First-principles data

Formula	Space group	Functional	Minimum H–O interatomic distance [Å]	Minimum C–O interatomic distance [Å]	Minimum H–P interatomic distance [Å]	Minimum P–O interatomic distance [Å]	Minimum Ba–O interatomic distance [Å]
Ba2(H2PO3)2(C2O4)	C2/c	r2SCAN+rVV10	1.01	1.25	1.40	1.51	2.69